DFT results

LaInS3 [Pnma] | optB88-vdW | hole mass (harmonic mean over directions) 0.579 m_e